Computed values

Task: estimate the PBE result for Ta3Zn in Pmm2 (on the lattice of Hf3Zn).
Answer: calculated band gap 0.00 eV